Calculated properties

## LuCmV2O8 (I-4m2)
r²SCAN results
electron density of states mass: 0.71 m_e
effective density of conduction states at 300 K: 1.5e+19 per cm³
distance to the next conduction band of its spin: 0.51 eV
distance to the conduction bottom of the other spin: 0.10 eV
hole mass: 9.7 m_e
hole density of states mass: 11 m_e